Simulation summary

At the PBEsol level, AlCuZr in P-62m, No. 189 shows a density of states within about 0.2 eV of the Fermi level of 0.439 states/eV per atom, a shear modulus (Hill average) of 73.95 GPa, a Young's modulus (Hill average) of 187.2 GPa, an elastic constant C11 of 215.2 GPa, an elastic constant C12 of 81.88 GPa and an elastic constant C13 of 103.7 GPa.